Pt₂ScInTe₅ (C2/m, no. 12), without spin polarization by r2SCAN+rVV10 → formation energy from the elements -0.7 eV per atom